Calculations on a surface W atom (bonded to 10 W, and to O of the adsorbate; level with the adsorbate-free surface's top heavy atom; one of 2 alike) beside reacted CO2 (split into CO (on W) and O (on W)) on bare W(110) (coverage 0.88 per nm²) with r²SCAN ΔSCF on r²SCAN+rVV10 geometries (remark: its lab check passed, but had no case like this; other products may be lower) yield a BE(W 4f7/2) relative to the Fermi edge with single-line experimental calibration of 31.32 eV, a W 4f7/2 core-level shift with respect to the substrate line of -0.07 eV, an initial-state contribution to the W 4f7/2 core-level shift relative to the substrate peak of 0.07 eV and a final-state component of the W 4f7/2 CLS (referenced to the substrate line) of -0.14 eV.